Simulation summary

With r2SCAN+rVV10, we obtain for C-doped Mo(110)/bilayer graphene coincidence interface (one solute atom per 1.12 nm², matched at 16:22 surface cells, rotated by 6.2°, graphene strained by -0.1% and -2.6%) (remark: not checked against measurements; an idealized interface, with no sites tried inside the graphene) a segregation energy from an interstitial site in bulk Mo (negative if bound) (most stable site) of -1.84 eV.